Within the RPA on parting layers (on PBEsol's orbitals, with r²SCAN+U+rVV10's spacing and relaxation), TiGeO3 (#148) is found to have an ACFDT-RPA exfoliation energy E_exf of 12.6 meV/Å^2.
PdSn3O8 (R-3m) was studied in the RPA on parting layers (on PBEsol's orbitals, with r²SCAN+U+rVV10's spacing and relaxation), where its ACFDT-RPA exfoliation energy E_exf equals 20.8 meV/Å^2.
AgBiO2 (#11) was studied in the RPA on parting layers (on PBEsol's orbitals, with r²SCAN+D4's spacing and relaxation), where its ACFDT-RPA exfoliation energy E_exf equals 29.5 meV/Å^2.
rucklidgeite (PbBi2Te4) (R-3m) was studied in the RPA on parting layers (on PBEsol's orbitals, with r²SCAN+rVV10's spacing and relaxation), where its ACFDT-RPA exfoliation energy E_exf equals 16.9 meV/Å^2.
Within the RPA on parting layers (on PBEsol's orbitals, with r²SCAN+D4's spacing and relaxation), AlGeTe (#166) is found to have an ACFDT-RPA exfoliation energy E_exf of 12.9 meV/Å^2.
InAsSe (#62) was studied in the RPA on parting layers (on PBEsol's orbitals, with r²SCAN+rVV10's spacing and relaxation), where its ACFDT-RPA exfoliation energy E_exf equals 21.4 meV/Å^2.